Calculated properties

The band of the symmetric Si-C stretch of CH3 bonded to Si (one mode per cell) at the reacting site after the step Si-H* + SiMe3(NMe2) → Si-SiMe3* + HNMe2 on H-passivated Si(110) surface with one H bonded to each top-layer Si (1.3 nm² supercell) was studied in rev-vdW-DF2 (remark: not checked against measurements; the product may have lower forms), where its IR intensity per cell with the field normal to the surface equals 6.5 km/mol.